Calculated properties

Compound  Space group  Case  Method  Result
TaNbC  P2/m  +0.5% biaxial strain in the (001) plane  PET-OMat-S (machine-learned potential)  energy relative to the unstrained cell 0.882 meV/atom; mean in-plane stress, positive in tension 2.021 GPa
PbHfCSn  R3m  at p = 1 GPa  DFT (PBEsol)  density 9.431 g/cm³; mean distance to the nearest neighbour 2.376 Å; mean distance from the Pb site to its 4 nearest neighbours 3.330 Å
scandium gallium aluminum nitride (ScGaAl<sub>2</sub>N<sub>4</sub>)  P3m1  -  MACE-MPA-0 (machine-learned potential)  elastic constant C44 48.30 GPa; Poisson's ratio (Hill average) 0.306; longitudinal speed of sound in a polycrystal 8.079 km/s; transverse speed of sound in a polycrystal 4.267 km/s; elastic Debye temperature 623.8 K
InTe  P63/mmc  -  PBE+D3  lowest optical phonon at the zone centre (negative if imaginary) 22.64 cm⁻¹
cesium lead cadmium chloride (Cs<sub>2</sub>PbCdCl<sub>6</sub>)  P4/mmm  +1% biaxial strain parallel to (001)  DFT (PBEsol)  hole mass (harmonic mean over directions) 0.258 m_e; energy relative to the unstrained cell 1.019 meV/atom; mean in-plane stress, positive in tension 0.608 GPa
Ti<sub>4</sub>N<sub>4</sub>SO  Cm  -  SCAN  theoretical band gap 2.03 eV
Mo<sub>4</sub>SSe<sub>7</sub>  P3m1  -3.6% biaxial strain parallel to (0001)  DFT (r2SCAN)  theoretical band gap 0.81 eV
ZnSiP<sub>2</sub>  P3m1  -  DFT (r2SCAN)  density of states within about 0.2 eV of the Fermi level 0.157 states/eV per atom; mean Fermi velocity 3.281 10⁵ m/s